Calculated properties

O dangling bond (backed by one Si) with added OH near the interface of SiO2 on Si0.75Ge0.25(001) strained to Si, 5.4 Å from interface 1 on the amorphous SiO₂ side; r2SCAN (remark: one site in one model; this method missed its lab check); O–H separation at charge state 0 0.970 Å; ν̃_harm(O-H), charge state 0 3681 cm-1; O-H stretching-mode wavenumber including anharmonicity, charge state 0 3495 cm-1; harmonic O–D stretching frequency, charge state 0 2680 cm-1; anharmonic fundamental O–²H stretch wavenumber, charge state 0 2581 cm-1
O vacancy plus H close to the interface between amorphous SiO₂ and β-phase Ga₂O₃(2̄01), 1.0 Å into β-Ga₂O₃ from interface 1; r2SCAN (remark: one site in one model; the passivant doesn't stay bonded at the defect; its depth differs with its charge; this method missed its lab check); O–H separation at charge state +3 0.973 Å; ν̃_harm(O-H), charge state +3 3669 cm-1; O-H stretching-mode wavenumber including anharmonicity, charge state +3 3496 cm-1; harmonic O–D stretching frequency, charge state +3 2671 cm-1; anharmonic fundamental O–²H stretch wavenumber, charge state +3 2579 cm-1